Calculated properties

| formula | case | theory | quadrupole coupling constant C_Q(²⁷Al) [MHz] | electric field gradient asymmetry parameter | spin density integrated over the atom's Voronoi cell [electrons] | spin-up minus spin-down p occupation in the atom's PAW sphere [electrons] | integrated d spin density inside the atomic PAW sphere [electrons] |
|---|---|---|---|---|---|---|---|
| wurtzite aluminum nitride | Sc_Al-Si_Al associate, charge 0, spin 1/2, about C1 symmetry, nucleus: Al with 4 N at 1.87 to 1.94 Å, 2.97 Å from the atom with the most spin | DFT-HSE06 | -3.47 | 0.27 | 0.100 | 0.011 | 0.011 |